{"formula": "otherwise H-covered Ge(110)", "case": "band of the bend of GeH bonded to three Ge (4 modes per cell) at the reacting site before the step H2S(g) → SH* + H* (at two bonded surface atoms (bare Ge and bare Ge)), 1.4 nm² cell", "xc": "r²SCAN+rVV10", "harmonic wavenumber of the band's lowest mode [cm-1]": 569, "harmonic wavenumber of the band's highest mode [cm-1]": 580}
{"formula": "pristine Si(100) in the p(2×2) asymmetric-dimer structure", "case": "band of the rock of CH3 bonded to N (the 3rd highest in wavenumber of 3 such; 2 modes per cell) at the reacting site after the step SiMe3(NMe2) → SiMe3* + NMe2*, 1.2 nm² per periodic cell", "xc": "r²SCAN+rVV10", "remark": "the product may have lower forms", "harmonic wavenumber of the band's lowest mode [cm-1]": 1075, "harmonic wavenumber of the band's highest mode [cm-1]": 1107}
{"formula": "chlorinated α-Al2O3(0001), with 5.1 terminal Cl and 5.1 bridging OH per nm²", "case": "band of the bend of OH bonded to three Al (the higher in wavenumber of 2 such; 7 modes per cell), 1.4 nm² per periodic cell", "xc": "r²SCAN+rVV10", "remark": "such values missed their lab check in r2SCAN+rVV10", "harmonic wavenumber of the band's lowest mode [cm-1]": 1084, "harmonic wavenumber of the band's highest mode [cm-1]": 1093}
{"formula": "amorphous SiO2 with 4.1 OH per nm²", "case": "band of the bend of CH bonded to two C and Hf (mixed with the C-C stretch of CH bonded to two C and Hf; the 3rd highest in wavenumber of 5 such; 2 modes per cell) at the reacting site before the step O-H* + O-Hf(C5H5)(NMe2)2* → (O)2Hf(C5H5)(NMe2)* + HNMe2 (earlier: HfCp(NMe2)3 binds at O-H and loses NMe2 as HNMe2), 1.5 nm² cell", "xc": "r²SCAN+rVV10", "remark": "such values missed their lab check in r2SCAN+rVV10; one small patch, and a learned potential made the glass", "harmonic wavenumber of the band's lowest mode [cm-1]": 1031, "harmonic wavenumber of the band's highest mode [cm-1]": 1039}